DFT results

According to RPA@r2SCAN, SnC [P63/mmc, No. 194] has a formation energy of 1.21 eV per atom. According to MACE-MPA-0 (machine-learned potential), Ti2Ta5W [P-4m2, No. 115] has a formation energy of 0.06 eV per atom.